Computed values

Task: estimate the r2SCAN+rVV10 result for AlMe2(OiPr) adsorbed on β-Si3N4(0001) with 6.0 F and 6.0 NH per nm² (non-dissociative adsorption, θ = 0.67 nm⁻²) (remark: at best metastable, as a reacted form is lower in r2SCAN+rVV10).
Answer: surface preparation energy (distortion to the adsorption geometry) 0.11 eV, ΔE_def of the adsorbate 0.28 eV, interaction term of the adsorption energy, with adsorbate and surface in their deformed geometries -1.36 eV and nonlocal vdW term of the adsorption energy -0.43 eV

Q: What does r2SCAN+rVV10 give for SiH2(NMe2)2 adsorbed on bare W(110) (non-dissociative adsorption, θ = 0.88 nm⁻²)?
A: The surface preparation energy (distortion to the adsorption geometry) is 0.35 eV, the ΔE_def of the adsorbate is 2.00 eV, the interaction term of the adsorption energy, with adsorbate and surface in their deformed geometries is -6.32 eV and the nonlocal vdW term of the adsorption energy is -0.85 eV.